Task: estimate the ωB97X-D3(BJ) result for the gas-phase reaction RuCp2 + Si(NH2)4 → Ru(NH2)Cp + Si(NH2)3(cyclo[CHCHCHCHCH]) (second reactant: a molecular model of an amino group; surface modeled: silicon nitride).
Answer: ZPE contribution to ΔH‡ referenced to infinitely separated reactants (singlet channel, step 1 of 2) 4.8 kJ/mol